Simulation summary

formula, symmetry, case, theory, result
InGa4Al2Sb7, R3m, -, r2SCAN meta-GGA, hole mass (harmonic mean over directions) 0.105 m_e
Ba₂ZnSi, R3m, -, DFT (PBEsol), lowest optical phonon at the zone centre (negative if imaginary) 54.89 cm⁻¹; resistivity from phonons at 300 K (in the basal plane) 66.51 μΩ cm; resistivity from phonons at 300 K (along c) 88.16 μΩ cm; electron-phonon coupling constant λ 0.358; electrons' mean free path at 300 K 5.375 nm
La₄Pd₃O₈, I4/mmm, -, MGGAC, density of states within about 0.4 eV of the Fermi level 0.159 states/eV per atom
VMoP₂, Pmm2, 1/1 superlattice, HSE06 hybrid DFT, density of states within about 0.4 eV of the Fermi level 0.419 states/eV per atom